tolovkite (IrSbS) by r²SCAN+rVV10 => computed direct band gap 1.85 eV
SnMgNa2S4 (space group I-4, no. 82) by DFT-HSE06 => computed direct band gap 3.44 eV
stannite InZn2CuS4 by DFT-HSE06 => computed direct band gap 2.05 eV, computed band gap in the presence of spin-orbit coupling 2.04 eV
InLiGeO4 (space group Pnma, no. 62) by DFT-HSE06 => computed direct band gap 4.26 eV